Simulation summary

When the reaction Ga(OiPr)* + 2 F* → Ga vacancy + GaF2(OiPr)(g) at a top Ga atom (originally bonded to 3 F and 2 O) on β-Ga$_2$O$_3$(010) slab with a fluorinated surface holding 11.6 F per nm² (surface area of 1.37 nm² per cell) is calculated with ωB97M-V//r2SCAN+rVV10 (remark: not checked against measurements; the surface is metastable, as it has a lower form), the desorption energy (E$_{des}$) of the etch product is 5.57 eV.
When the gas-phase dissociative ionization e⁻ + BH(OH)2 → BH(OH)⁺ + OH + 2 e⁻ is calculated with ωB97M-V//ωB97X-D3(BJ) (remark: not checked against measurements), the reaction threshold energy from thermochemistry at 0 K is 13.22 eV.
We ran harmonic transition-state theory on optB88-vdW//rev-vdW-DF2 on the reaction Ru(EtCp)* + O* → Ru* + cyclo[C(CH2CH3)(O)CHCHCHCH]* on Ru(10-15) (remark: the same calculation in rev-vdW-DF2 missed its lab check on barriers; the saddle is only one stage's, and another may be higher; the barrier may be far too high, as the path may not begin at the reactant's lowest pose; DFT didn't follow the whole path) and found that its lg(k$_f$/s⁻¹) at 200 °C, site-normalised, unit coverages is -15.5, its lg(k$_f$/s⁻¹) at 300 °C, site-normalised, unit coverages is -10.5, its lg(k$_f$/s⁻¹) at 400 °C, site-normalised, unit coverages is -7.1 and its common logarithm of the rate constant of the back reaction in s⁻¹ per site, at 300 °C and unit coverages is 5.4.
We ran DD-PBE0 on HSE06 geometries on In on Al's site in α-Al2O3 (R-3c) (charge +1, spin 1/2, about C1 symmetry, nucleus: O with 3 Al at 1.88 to 1.97 Å and 1 In at 2.16 Å, 2.71 Å from the atom with the most spin) and found that its a$_{iso}$(¹⁷O) is -1.74 MHz, its electron–nuclear dipolar coupling constant T for ¹⁷O (A∥ = A$_{iso}$ + 2T) is -3.89 MHz, its ¹⁷O quadrupole coupling constant is 2.78 MHz and its Voronoi spin population of the atom is 0.020 electrons.
We ran DFT (PBEsol) on N on Si's site next to a vacancy of Si in diamond cubic Si (Fd-3m) (in the lowest form on its migration path) (remark: the same calculation in r2SCAN missed its lab check) and found that its algebraically smallest eigenvalue of P$_{ij}$, the elastic dipole tensor, in the 0 charge state (positive if the crystal expands) is -36.7 eV, its median of the three elastic dipole tensor eigenvalues for the defect with charge 0 (positive when the crystal tends to expand) is -23.5 eV and its largest principal value of the elastic dipole tensor in charge state 0 (positive for lattice expansion) is -4.6 eV.
When the aqueous cleavage of the Si-H bond of Si(AsH2)(SiH3)(OH)-H (a cluster model of silicon with arsenic) by OH⁻ (microsolvated by 3 extra waters, 1 mol/L etchant, associative route) is calculated with ωB97M-V/SMD//B3LYP-D4 (remark: this method missed its lab check; in ωB97M-V/SMD it lies below a neighboring minimum, so is no barrier from that side), the G(TS3, H transfer) − G(isolated reactants) at 25 °C is 19.5 kJ mol⁻¹.
We ran ωB97X-D3(BJ) on gaseous InOF (name: fluorooxoindium) and found that its harmonic wave number ν̃ of vibration 1 of 4 in order of increasing energy is 159 1/cm, its harmonic wave number ν̃ of vibration 2 of 4 in order of increasing energy is 159 1/cm, its harmonic wave number ν̃ of vibration 3 of 4 in order of increasing energy is 623 1/cm and its harmonic wave number ν̃ of vibration 4 of 4 in order of increasing energy is 830 1/cm.
When the reaction Rh(acac)* + O* → Rh(CH3C(O)CHC(CH2)O)* + OH* on Rh(111) (acac: acetylacetonate) is calculated with rev-vdW-DF2 (remark: the barrier may be too low, as DFT didn't follow the whole path), the breaking C-H bond distance at the TS is 1.86 angstrom, the transition-state H–O distance for the bond being formed is 1.02 angstrom, the abs(ν$_{imag}$) at the TS, rigid slab is 81 1/cm, the net Bader charge of the adsorbate at the transition state is -0.67 e and the ZPE correction to E$_a$,fwd is -0.07 eV.
When the Al(111)/wz-Al$_{0.67}$Sc$_{0.33}$N(0001)/Al(111) heterostructure under short-circuit conditions (8 cation planes thick, ordered alloy with zigzag chains of the rarer cation, fcc Al strained to fit the film, abrupt single-domain model, with 1 N added for each outermost cation at its top interface, polarized toward the top interface) is calculated with LDA on r2SCAN+rVV10 geometries (remark: not checked against measurements; an electrode reconstructed; an electrode reconstructed in the reference capacitor; includes any change in the interface's reconstruction), the nitrogen addition energy measured from the stoichiometric interface, with an uncorrected N$_2$ reference at 0 K is -2.62 eV per N added.
We ran r2SCAN+rVV10 on rescaled rev-vdW-DF2 geometries on a single Ga dopant replacing a host atom 2.2 Å under the Ta(110) surface (remark: the same calculation in rev-vdW-DF2 missed its lab check on pure metals) and found that its ΔE for host + GaH$_3$(g) → host with Ga in place of one Ta + 3/2 H$_2$(g) + Ta(s) is -1.60 eV and its energy of segregation from the corresponding site 4.6 Å deep to this site (negative if favorable) is 0.34 eV.
When the aqueous conversion of [Ca(NH3)(H2O)7]²⁺ (square antiprismatic, singlet) to [Ca(NH3)(H2O)6]²⁺ (capped trigonal prismatic, singlet) (liquid water as the balancing species) is calculated with ωB97M-V/SMD//B3LYP-D4 with 12 explicit outer waters and a learned potential's vibrations (remark: not checked against measurements; unsure by about 10 kJ/mol), the standard Gibbs free energy change at 25 °C is 11.0 kJ mol⁻¹.
When an O atom (bonded to 1 Ga and 3 Zn; 2.99 Å from the defect) at an O vacancy (charge 0; the missing O was bonded to 1 In, 1 Ga and 2 Zn; nearest metals Zn at 1.6 Å, In at 1.9 Å, Zn at 2.3 Å, Ga at 2.5 Å and Zn at 3.2 Å) in amorphous InGaZnO_x (In/Ga/Zn molar ratio 1/1/2) is calculated with r2SCAN meta-GGA (remark: not checked against measurements; a learned potential made the glass; it may ionize in a larger cell; includes a lasting rearrangement of the glass; with the core hole its sign may differ), the initial-state O 1s binding energy relative to the average for oxygen in the defect-free film is -0.17 eV and the O 1s binding energy shift without final-state effects, relative to the same atom in the absence of the defect is -0.08 eV.
We ran rev-vdW-DF2 on SiH$_2$OCH(CH$_2$N(CH$_3$)$_2$)(CH$_3$)* → SiHOCH(CH$_2$N(CH$_3$)$_2$)(CH$_3$)* + H* on the Ni/Si-terminated NiSi(111) surface (remark: not checked against measurements; the surface itself rearranges) and found that its reaction energy relative to isolated adsorbed species, without coadsorbate interactions is -0.42 eV.
When a Zn atom (bonded to 4 O; 3.04 Å from the defect) at interstitial H (charge -1; as H on metal; nearest metals In at 1.8 Å, Ga at 2.7 Å, Zn at 2.9 Å, Ga at 2.9 Å and In at 2.9 Å) in a-InGaZnO$_4$ model prepared by cooling at 3 K/ps is calculated with HSE06 on r2SCAN geometries (remark: such values missed their lab check; a learned potential made the glass; usually not the lowest form at this charge; includes a lasting rearrangement of the glass), the zinc-67 quadrupolar coupling C_Q is 21.9 MHz.
We ran rev-vdW-DF2 on SiF$_3$* → SiF$_2$* + F* on Mo(321) and found that its breaking Si-F bond distance at the TS is 2.08 angstrom, its abs(ν$_{imag}$) at the TS, rigid slab is 158 1/cm, its net Bader charge of the adsorbate at the transition state is -0.90 e and its ZPE correction to E$_a$,fwd is -0.03 eV.
When a C atom (in C2H11AlHfN3; bonded to 3 H and Al; C-Al 1.97 Å) of the adsorbed product of the step Hf-N-H* + AlMe3 → Hf-N-AlMe2* + CH4 (earlier: HfCl4 binds at N-H and loses Cl as HCl, then NH3 replaces the grafted group's Cl with NH2, releasing HCl (three times)) on (0001) surface of β-Si$_3$N$_4$ with NH$_2$ and NH coverages of 6.0 and 6.0 nm⁻² (adsorbate coverage of 0.67 per nm²) is calculated with r2SCAN ΔSCF on r2SCAN+rVV10 geometries (remark: not checked against measurements; the product may have lower forms), the C 1s core-level shift (CLS) referenced to C coordinated by 3 H and Al in the free AlMe3 molecule is -2.63 eV, the initial-state contribution to the C 1s core-level shift relative to C bonded to 3 H and Al in gas-phase AlMe3 is -1.77 eV and the final-state (screening) part of the C 1s shift (relative to C bonded to 3 H and Al in gaseous AlMe3) is -0.86 eV.